Calculated properties

1. Ga2NP in R3m, (11-20) surface, 3.5 Å film: vdW-DF-cx E_vac − E_VBM 5.57 eV
2. Bi2S3 in R-3m: HSE03 calculated Eg^dir 0.939 eV [measured: Bi2S3 (Pnma): smallest direct gap = 1.7 eV (electrodeposited film)]